| Formula | Space group | System | Method | Remark | Result |
|---|---|---|---|---|---|
| O_i in an Mo(110)/a-Al2O3/Mo(110) stack | - | 2.1 Å from the electrode's outer plane at interface 1, 8.9×10¹³ per cm² | PBEsol | one site in one model | Bader charge transfer from defect to electrode, in electrons gained by the electrode -0.54; net atomic charge of O from Bader analysis -1.60 e |
| (010)-oriented β-Ga2O3 with a hydroxylated surface, 5.8 terminal and 5.8 bridge-bonded OH per nm² | - | reaction O-H* + SnCl4 → O-SnCl3* + HCl (first ligand exchange), 1.37 nm² cell | r2SCAN+rVV10 | the saddle covers only part of the step | net charge of the reacting O atom from Bader analysis of the transition state -1.27 e; net charge of the reacting H atom from Bader analysis of the transition state 0.57 e; net charge of the reacting Sn atom from Bader analysis of the transition state 2.29 e; net charge of the reacting Cl atom from Bader analysis of the transition state -0.70 e |
| gas-phase reaction Ir(MeCp)(CO)2 → Ir(CO)2 + MeCp | - | - | CCSD(T)//PBE0-D3(BJ) | not checked against measurements; spin-orbit coupling is treated only roughly | DH_298 (bond dissociation enthalpy) 397.5 kJ mol⁻¹ |
| a-InGaZnO4 (low density, 4.75 g/cc) | - | H atom (neighbours Ga at 1.63 Å (which has 3 O), Zn at 1.94 Å (3 O); nearest O at 2.74 and 2.92 Å) at an O vacancy holding one H (charge +1; as H on metal; the missing O was bonded to 1 Ga and 2 Zn; nearest metals Ga at 1.8 Å, Zn at 2.1 Å, Zn at 2.8 Å, In at 3.1 Å and Ga at 3.7 Å) | LAK on r2SCAN geometries | such values missed their lab check, which had only other elements; a learned potential made the glass | ²H C_Q 0.069 MHz; electric field gradient asymmetry parameter 0.14 |
| amorphous In-Ga-Zn oxide (In:Ga:Zn = 1:4:1) | - | O atom (bonded to 1 In, 1 Ga and 2 Zn; 3.78 Å from the defect) at an O vacancy holding two H (charge +2; as one H on metal and a hydroxyl; the missing O was bonded to 3 Ga; nearest metals Ga at 1.8 Å, Ga at 2.4 Å, Ga at 2.8 Å, Ga at 2.9 Å and Ga at 3.1 Å) | r²SCAN | not checked against measurements; a learned potential made the glass; without the cell's charged background, about 0.2 eV higher per unit of positive charge; with the core hole its sign may differ | initial-state O 1s core-level shift (CLS) from the mean O binding energy in the defect-free film 0.61 eV; change in the atom's initial-state O 1s binding energy on introducing the defect -0.01 eV |
| amorphous 1:2:1 indium-gallium-zinc oxide | - | Ga atom (bonded to 4 O; to 5 O without the defect; 2.62 Å from the defect) at an O vacancy holding one H (charge -1; as H on metal; the missing O was bonded to 3 Ga; nearest metals In at 1.6 Å, Zn at 1.7 Å, In at 2.6 Å, Ga at 2.7 Å and Zn at 3.9 Å) | r²SCAN | not checked against measurements; a learned potential made the glass; metals trap two of the electrons, and in HSE06 such forms are almost never as stable as charge +1; without the cell's charged background, about 0.2 eV higher per unit of positive charge; with the core hole its sign may differ | initial-state Ga 1s core-level shift (CLS) from the mean Ga binding energy in the defect-free film -0.42 eV; change in the atom's initial-state Ga 1s binding energy on introducing the defect -0.12 eV |
| Al(N(CH3)2)2(Me-amd) adsorbed on Al-terminated θ-CuAl2(001) | - | Me-amd: N,N'-dimethylacetamidinate | r2SCAN+rVV10//rev-vdW-DF2 | the same calculation in rev-vdW-DF2 missed its lab check | adsorption energy ΔE_ads (exothermic negative) -2.87 eV; ΔE_form (ref. Al(s), CH4(g), NH3(g), H2(g)) 4.89 eV |
| a-SiO2 slab with 4.1 surface OH per nm² | - | reaction [C5H13O2Si]* + Ru(chd)(CO)3 → [C5H13O2Si]Ru(chd)(CO)2* + CO (Ru(chd)(CO)3 = tricarbonyl(1,3-cyclohexadiene)ruthenium) at a full inhibitor layer of trimethoxy(propyl)silane (bound by Si(nPr)(OMe)3 + H* → SiC5H13O2* + CH4O; 2.8 per nm²), 1.45 nm² cell, gas at 10 Pa | transition-state theory on r2SCAN+rVV10 | not checked against measurements; an unconfirmed saddle; one patch of a glass that a learned potential made; the slab has a lower form; with estimated vibrations | Arrhenius activation energy of the reaction from the adsorbed state at 250 °C 1.99 eV; log10(ν / s⁻¹) of the reaction out of the adsorbed state at 250 °C 13.9; log10 of the rate constant from the adsorbed state in s⁻¹ at 250 °C -5.3; decadic logarithm of the reverse reaction rate constant, k in s⁻¹, at 250 °C 8.3; log10 of the reactive uptake coefficient at 250 °C -18.6 |
| O vacancy decorated with 2 H atoms near the amorphous Al2O3/amorphous InGaZn4O7 interface | - | 2.2 Å into the amorphous InGaZn4O7 from interface 1 | HSE06 | one site in one model; one charge is only metastable; this method missed its lab check | Fermi level above the amorphous InGaZn4O7 VBM at which charge states +2 and +1 have equal formation energy 4.21 eV |
| H2 adsorbed on Mo(110) precovered with 8.9 Cl per nm² | - | 1.12 nm² cell | optB88-vdW//rev-vdW-DF2 | a rough estimate, and no saddle | energy required to push the molecule through the adsorbed layer, relative to the gas 0.53 eV |
| layer of adsorbed CHC on β-Mo2N(001) with mixed Mo/N termination | - | 1.08 nm² cell | rev-vdW-DF2 | - | work function at an adsorbate density of 9.3 nm⁻² 4.33 eV; average net Bader charge on each adsorbate at 9.3 nm^-2 -0.90 e |
| dissociative (e,2e) reaction of gas-phase CCl3Br leading to neutral CCl2Br and the Cl⁺ ion | - | - | r2SCAN-D4//ωB97X-D3(BJ) | - | thermochemical threshold Eth(0 K) 15.74 eV |
| a free-standing (101) film of 4 cation layers cut from anatase (I41/amd) TiO2 | - | 2×1 cell, with 2 H2O taken up on each face per 39 Å² cell | one-shot HSE06 on r2SCAN+rVV10 orbitals and geometries | not checked against measurements; sensitive to the arrangement of H; one-shot gaps come out too wide in this compound; the k-mesh can miss a band edge | mean of the top- and bottom-surface EAs 3.09 eV; computed VBM–CBM gap (counting any surface states) 4.18 eV |
| HfZrO4 | Pc | Al on Zr's site next to interstitial H, polar orthorhombic phase, Hf and Zr in alternate (001) planes, charge -2, C1 symmetry, local vibrational mode: the 2nd highest of 3 | r²SCAN | - | fraction of the mode's kinetic energy localized on the defect's H atom 0.93; mode kinetic energy fraction on O at 2.26 Å from the defect's H 0.03; mode kinetic energy fraction on O at 2.29 Å from the defect's H 0.03 |
| TS2 for Ge–Si cleavage in Ge(GeH3)(SiH3)(OH)-SiH3 (SiGe cluster model) by F⁻ in water | - | 3 further explicit waters, etchant at 1 mol/L, direct path with no adduct; at this point: H transfer | ωB97M-V/SMD//B3LYP-D4 | - | IAO atomic charge at the Ge centre 0.91 e; IAO charge on the leaving Si -0.01 e |
| oxygen interstitial near the heterointerface of an amorphous Al2O3 film on amorphous InGaZnO4 | - | 0.8 Å into the amorphous InGaZnO4 from interface 1, bonded to 1 O at charge +2, bonded to 1 Al + 1 Ga + 1 Zn at charge -2 | r²SCAN | one site in one model; a metastable level in HSE06; the glass itself may hold the carrier; includes a wider rearrangement of the stack; the defect moves or rebonds away from this site; not converged with the cell's size; the same calculation in HSE06 missed its lab check | Fermi level above the amorphous InGaZnO4 VBM at which charge states 0 and -1 have equal formation energy 0.55 eV; Fermi level above the amorphous InGaZnO4 VBM at which charge states -1 and -2 have equal formation energy 0.26 eV |